Computed values

Within r2SCAN+D3(BJ), a sheet of GeI2 is found to have an ionization energy of 6.0 eV.
nitratine (NaNO3) was studied in DFT (PBE) (remark: doubtful), where its hole mass (harmonic mean over directions) equals 7.101 m_e.